First-principles data

crystal & space group & system & method & remark & result \\
\hline
In4P2AsSb & P-4m2 & Ge substituting for Sb, 1 in 4 & r2SCAN meta-GGA & doubtful & total magnetization of the cell 0.333 μ_B; highest spin magnetic moment among all atomic sites 0.097 μ_B \\
CoS2Cl2 & C2/m, #12 & substitutional N on the S site (3-fold site), 1 out of 12 & DD-RSH-CAM & - & total magnetization of the cell 1 μ_B \\
Ba2LaRuO6 & R-3, #148 & substitutional Br on the O site, 1 out of 18 & DFT (PBEsol) & not the ground state & total magnetization of the cell 8 μ_B; highest spin magnetic moment among all atomic sites 1.563 μ_B \\
Na2H4AlO4Cl & P4/nmm, #129 & neutral native Cl interstitial, 48-atom supercell & TM & - & total magnetization of the cell 1 μ_B; highest spin magnetic moment among all atomic sites 0.347 μ_B \\
GaAl4N5 & Cm & neutral F interstitial, 50-atom cell & r2SCAN meta-GGA & doubtful & total magnetization of the cell 0.296 μ_B; highest spin magnetic moment among all atomic sites 0.041 μ_B \\
In2GaP3 & Pmm2, #25 & substitutional Ge on the P site (site 4 of 4), 1 out of 12 & DFT-LDA & doubtful & total magnetization of the cell 0.000 μ_B; highest spin magnetic moment among all atomic sites 0.000 μ_B \\
CoAl2S4 & I41/amd, #141 & substitutional Hg on the Al site, 1 out of 8 & r2SCAN meta-GGA & not the ground state; doubtful: the moment doesn't fit the electron count, so bands are partly filled on this k-mesh & total magnetization of the cell 11.34 μ_B; highest spin magnetic moment among all atomic sites 2.402 μ_B \\
Rb2LiInF6 & Fm-3m, #225 & neutral vacant In site, 40-atom supercell & DFT (PBEsol) & - & total magnetization of the cell 3 μ_B; highest spin magnetic moment among all atomic sites 0.352 μ_B \\